At the DFT-PBEsol level, triclinic HgZn2Cd2STe4 (space group P1) (P1 order with 67% unlike pairs) shows a calculated band gap of 0.54 eV.